Calculated properties

r2SCAN run on TlCo₂S₂ [I4/mmm, No. 139], spin polarization neglected finished: heat of formation = -0.3 eV atom⁻¹
r2SCAN+rVV10 run on ZrTa2O7 [Ima2] finished: heat of formation = -3.3 eV atom⁻¹
PBEsol+DMFT at 600 K with a fixed double counting, paramagnetic run on SrCoSi [P4/nmm], double counting: fixed, bands: pbesol, kelvin: 600 finished: paramagnetic DMFT band gap = 0.0 eV, DMFT mass enhancement = 1.12, DMFT electronic specific heat coefficient per formula unit = 4.1 mJ/(mol K²), maximum single-axis long-lived local moment of the paramagnetic phase from DMFT = 0.09 μ_B, maximum instantaneous local moment along a single axis (DMFT) = 1.34 μ_B
r2SCAN run on Be₂(BO₃)(NO₃) [Pma2, No. 28] finished: bulk elastic modulus = 91 GPa
r2SCAN run on BaBiCuF₇ [P-1, No. 2] finished: D_calc = 6.22 g/cm^3, decomposition energy (negative if stable) = 49 meV/atom, cohesive energy per atom = 4.27 eV atom⁻¹
r2SCAN run on Ti₂TaC₃ [Pnma, No. 62] finished: calculated band-gap energy = 0.0 eV
r2SCAN+rVV10 run on Pt₂ScInTe₅ [P-3m1, No. 164] finished: net magnetic moment μ = 0.0 μB/atom
r2SCAN+rVV10 run on Ni₂N₃O₃F₇ [P1, No. 1] finished: D_calc = 3.29 g/cm^3, decomposition energy (negative if stable) = 52 meV/atom, cohesive energy per atom = 3.78 eV atom⁻¹
r2SCAN+U run on LaTi7O12 [Pca21] finished: calculated lowest direct bandgap = 0.78 eV
r2SCAN+rVV10 run on beta-krypton difluoride finished: atomic volume = 19 Å3/atom
r2SCAN run on YScZrO5 [P1] finished: D_calc = 5.02 g/cm^3, decomposition energy (negative if stable) = 24 meV/atom, cohesive energy per atom = 7.32 eV atom⁻¹
r2SCAN run on MnCo₃H [I4mm, No. 107] finished: largest site-resolved magnetic moment = 2.99 μ_B, magnetization = 2.07 T, unsigned degree of spin polarisation at EF = 58 %, energy advantage of parallel spin alignment over the best alternative arrangement = 63 meV per magnetic atom